(1 0 0) NiAu5 surface (space group C2/m), 13.1 Å film; DFT-PBEsol; vacuum work function 5.17 eV